Computed values

We ran the study of doping limits (r2SCAN+rVV10, against HSE06's band edges) on cadmium diarsenide (#98) and found that its p-type Fermi-level pinning energy above the valence-band maximum is 0.09 eV and its E$_C$ − E$_F$ at the n-type doping limit is -0.43 eV.
We ran the study of doping limits (r2SCAN+rVV10, against HSE06's band edges) on RuOsTe4 (P21/c) and found that its p-type Fermi-level pinning energy above the valence-band maximum is -0.02 eV and its E$_C$ − E$_F$ at the n-type doping limit is -1.26 eV.
When Rb$_2$Mg$_2$SbAs (#99) is calculated with the study of doping limits (r2SCAN, against HSE06's band edges), the p-type Fermi-level pinning energy above the valence-band maximum is -0.48 eV and the E$_C$ − E$_F$ at the n-type doping limit is -0.45 eV.
When 6H-silicon carbide (#186) is calculated with the study of doping limits (r2SCAN, against HSE06's band edges), the p-type Fermi-level pinning energy above the valence-band maximum is -0.69 eV and the E$_C$ − E$_F$ at the n-type doping limit is -1.63 eV.
We ran the study of doping limits (r2SCAN, against HSE06's band edges) on BaSm$_2$WON$_4$ (#140) and found that its p-type Fermi-level pinning energy above the valence-band maximum is 1.70 eV, its E$_C$ − E$_F$ at the n-type doping limit is -0.62 eV and its lesser of the p-type doping limit above E$_V$ and the n-type doping limit below E$_C$ is -0.62 eV.
When CsGaSb4 (Pnma) is calculated with the study of doping limits (r2SCAN, against HSE06's band edges), the p-type Fermi-level pinning energy above the valence-band maximum is -0.22 eV and the E$_C$ − E$_F$ at the n-type doping limit is -0.51 eV.
When MgGeSb2 (I-42d) is calculated with the study of doping limits (r2SCAN+rVV10, against HSE06's band edges), the p-type Fermi-level pinning energy above the valence-band maximum is -0.10 eV and the E$_C$ − E$_F$ at the n-type doping limit is 0.13 eV.
We ran the study of doping limits (r2SCAN+rVV10, against HSE06's band edges) on silicon monosulfide (#14) and found that its p-type Fermi-level pinning energy above the valence-band maximum is -1.53 eV and its E$_C$ − E$_F$ at the n-type doping limit is -0.84 eV.
When Na$_5$InO$_4$ (sodium indium oxide) (#59) is calculated with the study of doping limits (r2SCAN, against HSE06's band edges), the p-type Fermi-level pinning energy above the valence-band maximum is 1.73 eV and the E$_C$ − E$_F$ at the n-type doping limit is -0.97 eV.
When Cd$_2$O(CO$_3$) (#62) is calculated with the study of doping limits (r2SCAN, against HSE06's band edges), the p-type Fermi-level pinning energy above the valence-band maximum is 0.95 eV.
We ran the study of doping limits (r2SCAN+rVV10, against HSE06's band edges) on gallium selenide (#12) and found that its p-type Fermi-level pinning energy above the valence-band maximum is -0.40 eV.
We ran the study of doping limits (r2SCAN+rVV10, against HSE06's band edges) on Ga$_4$AlN$_5$ (gallium aluminum nitride) (#36) and found that its p-type Fermi-level pinning energy above the valence-band maximum is 0.19 eV and its E$_C$ − E$_F$ at the n-type doping limit is -0.90 eV.
We ran the study of doping limits (r2SCAN, against HSE06's band edges) on Ba$_3$Nb$_6$Si$_4$O$_{26}$ (#157) and found that its p-type Fermi-level pinning energy above the valence-band maximum is 1.80 eV.
When LiMg14InSeS15 (P2/m) is calculated with the study of doping limits (r2SCAN, against HSE06's band edges), the p-type Fermi-level pinning energy above the valence-band maximum is 1.07 eV, the E$_C$ − E$_F$ at the n-type doping limit is 1.05 eV and the lesser of the p-type doping limit above E$_V$ and the n-type doping limit below E$_C$ is 1.05 eV.
When indium arsenate (#60) is calculated with the study of doping limits (r2SCAN, against HSE06's band edges), the p-type Fermi-level pinning energy above the valence-band maximum is 1.23 eV and the E$_C$ − E$_F$ at the n-type doping limit is -0.99 eV.
When wurtzite-derived zinc antimony nitride (#36) is calculated with the study of doping limits (r2SCAN+rVV10, against HSE06's band edges), the p-type Fermi-level pinning energy above the valence-band maximum is 1.12 eV and the E$_C$ − E$_F$ at the n-type doping limit is -1.02 eV.